DFT results

Q: What does HSE give for monoclinic ordered ZrSe1.5S0.5 (Cm) (remark: doubtful: the step to a band edge, which was taken from another method's bands, may not hold here)?
A: The calculated band gap E_g is 0.8 eV.

Task: estimate the PW91 result for a neutral silicon-on-tin antisite in tetragonal SnSi5 (I-4m2) (supercell of 30 atoms, under silicon-rich conditions) (remark: doubtful: it includes the strain energy of another functional's geometry).
Answer: formation energy -0.1 eV

Task: estimate the RPBE result for diamond cubic silicon(111) (Fd-3m) (d_slab = 9.5 Å, hydrogen termination).
Answer: E_vac − E_CBM 3.6 eV

Task: estimate the DFT-LDA result for substitutional iodine on the selenium site (site 1 of 3) in trigonal ordered GaSe0.75S0.25 (P3m1) (16.7% I substitution).
Answer: calculated energy separation between the highest filled and lowest empty states 0.000 eV